NbWReS6, sheet
functional: DFT-r2SCAN
electron affinity: 4.54 eV

ordered Hf<sub>0.25</sub>Ti<sub>0.25</sub>Zr<sub>0.5</sub>O<sub>2</sub> (#121)
functional: DFT-PBE
directional harmonic mean hole mass ⟨1/m<sub>h</sub>*⟩⁻¹: 1.679 m_0

niobium molybdenum nitride NbMoN<sub>2</sub> (#164), (0001)-plane biaxial strain: +2%
functional: DFT-PBE
density of states N(E) averaged over approximately E<sub>F</sub> ± 0.2 eV: 0.418 states/eV per atom
mean carrier speed at the Fermi energy: 5.585 10⁵ m/s

GeN<sub>4</sub>Sn<sub>2</sub> (#6)
functional: PET-MAD-S 1.6 (machine-learned potential)
volume per atom: 15.1 Å3/atom

HfZrTa2O8 (C222)
functional: DFT-PBEsol
remark: doubtful: it includes the strain energy of another functional's geometry
ΔH<sub>f</sub>: -2.97 eV atom⁻¹

NiSnBr6 (R3)
functional: DFT (LDA)
volume per atom: 25.8 Å3/atom

InGaSe2 (R3m)
functional: vdW-DF-cx
directional harmonic mean hole mass ⟨1/m<sub>h</sub>*⟩⁻¹: 0.111 m_0
shear modulus (VRH average): 17.32 GPa
Young's modulus (Voigt–Reuss–Hill average): 43.63 GPa
elastic stiffness constant C<sub>11</sub>: 75.49 GPa
elastic stiffness constant C<sub>12</sub>: 22.87 GPa

A-type Lu2O3 (P-3m1), +1.5% biaxial strain in the (0001) plane
functional: DFT-PBEsol
relative change in the (0001) interplanar spacing: -1.672 %

potassium silver gallium chloride K<sub>2</sub>AgGaCl<sub>6</sub> (#225)
functional: HSE06@PBE
computed direct band gap: 2.045 eV

lanthanum bismuth iron oxide LaBiFe<sub>2</sub>O<sub>6</sub> (#123)
functional: MACE-MPA-0 (machine-learned potential)
volume per atom: 12.3 Å3/atom

Ta5Ge3 (I4/mcm), +1% biaxial strain in the (001) plane
functional: DFT-r2SCAN
volume per atom: 16.7 Å3/atom

intermetallic Fe<sub>2</sub>CoNi (#123), +1% equibiaxial strain in (001), other strain components zero
functional: DFT (LDA)
net magnetization: 1.95 μB/atom

scandium strontium niobium oxide ScSr<sub>2</sub>NbO<sub>6</sub> (#123)
functional: DFT-PBEsol
remark: doubtful
average electron effective mass: 0.42 m_0

scandium titanium bismuth oxide Sc<sub>2</sub>TiBiO<sub>6</sub> (#146)
functional: DFT-PBEsol
net magnetization: 0.10 μB/atom

ordered Mg<sub>0.25</sub>Hg<sub>0.75</sub>S<sub>0.75</sub>Se<sub>0.25</sub> (#6)
functional: HSE06@PBE
computed direct band gap: 0.817 eV

ordered Ti<sub>0.5</sub>Zr<sub>0.5</sub>WSi<sub>2</sub> (#25)
functional: SevenNet-l3i5 (machine-learned potential)
volume per atom: 15.9 Å3/atom